Calculated properties

bulk ZnTe (F-43m) in which 1.56% of the zinc sites are occupied by gallium (impurity density 2.8×10²⁰ cm⁻³), without spin-orbit coupling, r2SCAN+rVV10 cell size and shape kept as before doping, periodically spaced neutral dopants
functional: r2SCAN meta-GGA
remark: not checked against measurements; its carriers are neither clearly free nor bound; the conduction band edge is ill-defined
shift on doping of the lowest level into which the conduction band edge splits (minority spin): -0.230 eV
spectral weight of the lowest level into which the conduction band edge splits (minority spin): 34 %
shift on doping of the second-lowest level into which the conduction band edge splits (minority spin): 0.072 eV
spectral weight of the second-lowest level into which the conduction band edge splits (minority spin): 64 %

cubic SrTiO3 (Pm-3m) containing 2.1×10²¹ cm⁻³ substitutional Sn on Ti sites (12.5% site fraction), non-SOC calculation, ordered array of neutral impurities, host at its undoped r2SCAN lattice constants
functional: LAK on r²SCAN geometries
remark: not checked against measurements; forms that distort the whole host were lower
shift on doping of the lowest level into which the conduction band edge splits: -22.930 eV
spectral weight of the lowest level into which the conduction band edge splits: 10 %
shift on doping of the second-lowest level into which the conduction band edge splits: 0.064 eV
spectral weight of the second-lowest level into which the conduction band edge splits: 61 %
shift on doping of the third-lowest level into which the conduction band edge splits: 0.695 eV
spectral weight of the third-lowest level into which the conduction band edge splits: 26 %